DFT results

According to ωB97M-V//PBE0-D3(BJ), the gas-phase reaction TaCl2(OH)3 → TaCl2(OH)2 + OH (remark: not checked against measurements) has a BDE at 298 K of 446.5 kJ mol⁻¹, a ΔG_r at 298 K and 1 bar of 401 kJ mol⁻¹, a ΔG_r at 500 K and 1 bar of 369 kJ mol⁻¹ and a ΔG_r at 700 K and 1 bar of 338 kJ mol⁻¹. According to PBE0-D3(BJ), the gas-phase reaction AgCl(C2Me2) → AgCl + butyne (C2Me2: 2-butyne, butyne: 2-butyne) (remark: not checked against measurements) has a BDE at 298 K of 117.4 kJ mol⁻¹ and an entropy change of the reaction at 298 K and 1 bar of 137 J/(mol K). At the CCSD(T)//PBE0-D3(BJ) level, the gas-phase reaction ZnH(OEt) → ZnH + OEt (remark: not checked against measurements) shows a BDE at 298 K of 386.8 kJ mol⁻¹. At the ωB97M-V//PBE0-D3(BJ) level, the gas-phase reaction GaMe2Br → GaMeBr + Me (remark: not checked against measurements) shows a BDE at 298 K of 310.8 kJ mol⁻¹, a ΔG_r at 298 K and 1 bar of 264 kJ mol⁻¹, a ΔG_r at 500 K and 1 bar of 231 kJ mol⁻¹ and a ΔG_r at 700 K and 1 bar of 198 kJ mol⁻¹. According to ωB97M-V//PBE0-D3(BJ), the gas-phase reaction Si3H8 → SiH2(SiH3) + SiH3 has a BDE at 298 K of 316.8 kJ mol⁻¹, a ΔG_r at 298 K and 1 bar of 267 kJ mol⁻¹, a ΔG_r at 500 K and 1 bar of 232 kJ mol⁻¹ and a ΔG_r at 700 K and 1 bar of 198 kJ mol⁻¹. At the CCSD(T)//PBE0-D3(BJ) level, the gas-phase reaction TiF3 → TiF2 + F shows a BDE at 298 K of 624.0 kJ mol⁻¹. At the r2SCAN-D4//PBE0-D3(BJ) level, the gas-phase reaction YCp2(NCO) → YCp2 + NCO (remark: not checked against measurements) shows a BDE at 298 K of 518.5 kJ mol⁻¹. According to PBE0-D3(BJ), the gas-phase reaction Mo(iBu)F5 → MoF5 + iBu has a BDE at 298 K of 105.4 kJ mol⁻¹ and an entropy change of the reaction at 298 K and 1 bar of 219 J/(mol K). At the CCSD(T)//PBE0-D3(BJ) level, the gas-phase reaction YCp2Br → YCp2 + Br (remark: not checked against measurements; the program warned about an electronic state) shows a BDE at 298 K of 477.8 kJ mol⁻¹. According to CCSD(T)//PBE0-D3(BJ), the gas-phase reaction ZrF3Cl → ZrF3 + Cl (remark: not checked against measurements) has a BDE at 298 K of 489.7 kJ mol⁻¹. At the r2SCAN-D4//PBE0-D3(BJ) level, the gas-phase reaction SiH2(NMe2)2 → SiH(NMe2)2 + H shows a BDE at 298 K of 364.0 kJ mol⁻¹. According to ωB97M(2)//PBE0-D3(BJ), the gas-phase reaction W(C6H6)(CO)3 → W(C6H6)(CO)2 + CO (remark: this method missed its lab check; a ground state's spin is unsure) has a BDE at 298 K of 251.4 kJ mol⁻¹. According to PBE0-D3(BJ), the gas-phase reaction TeCl(hmds) → TeCl + hmds (hmds: bis(trimethylsilyl)amido) (remark: not checked against measurements; spin-orbit coupling is treated only roughly) has a BDE at 298 K of 252.1 kJ mol⁻¹ and an entropy change of the reaction at 298 K and 1 bar of 191 J/(mol K). According to ωB97M(2)//PBE0-D3(BJ), the gas-phase reaction InCl2(SH) → InCl2 + SH (remark: not checked against measurements) has a BDE at 298 K of 296.5 kJ mol⁻¹. According to ωB97M-V//PBE0-D3(BJ), the gas-phase reaction BMe2I → BMe2 + I (remark: not checked against measurements) has a BDE at 298 K of 352.3 kJ mol⁻¹, a ΔG_r at 298 K and 1 bar of 313 kJ mol⁻¹, a ΔG_r at 500 K and 1 bar of 286 kJ mol⁻¹ and a ΔG_r at 700 K and 1 bar of 258 kJ mol⁻¹. According to PBE0-D3(BJ), the gas-phase reaction La(OiPr)3 → La(OiPr)2 + OiPr (remark: not checked against measurements) has a BDE at 298 K of 434.3 kJ mol⁻¹ and an entropy change of the reaction at 298 K and 1 bar of 173 J/(mol K). According to CCSD(T)//PBE0-D3(BJ), the gas-phase reaction SnCl(NH2)3 → SnCl(NH2)2 + NH2 (remark: not checked against measurements) has a BDE at 298 K of 307.8 kJ mol⁻¹. According to ωB97M(2)//PBE0-D3(BJ), the gas-phase reaction SnH2Cl2 → SnH2Cl + Cl has a BDE at 298 K of 383.0 kJ mol⁻¹. According to PBE0-D3(BJ), the gas-phase reaction AsCl2(NMe2) → AsCl2 + NMe2 (remark: not checked against measurements) has a BDE at 298 K of 240.8 kJ mol⁻¹ and an entropy change of the reaction at 298 K and 1 bar of 183 J/(mol K). At the PBE0-D3(BJ) level, the gas-phase reaction NbF4(NHtBu) → NbF4 + NHtBu (remark: not checked against measurements) shows a BDE at 298 K of 313.6 kJ mol⁻¹ and an entropy change of the reaction at 298 K and 1 bar of 194 J/(mol K). At the ωB97M(2)//PBE0-D3(BJ) level, the gas-phase reaction SeEt2 → SeEt + Et shows a BDE at 298 K of 273.2 kJ mol⁻¹. At the PBE0-D3(BJ) level, the gas-phase reaction Zr(OEt)4 → Zr(OEt)3 + OEt (remark: not checked against measurements) shows a BDE at 298 K of 449.9 kJ mol⁻¹ and an entropy change of the reaction at 298 K and 1 bar of 215 J/(mol K). According to ωB97M(2)//PBE0-D3(BJ), the gas-phase reaction NbPhCl4 → NbCl4 + Ph (remark: not checked against measurements) has a BDE at 298 K of 213.7 kJ mol⁻¹. At the ωB97M(2)//PBE0-D3(BJ) level, the gas-phase reaction Rh(EtCp)(cod) → Rh(cod) + EtCp (cod: 1,5-cyclooctadiene) (remark: not checked against measurements; far from the other functionals) shows a BDE at 298 K of 435.2 kJ mol⁻¹.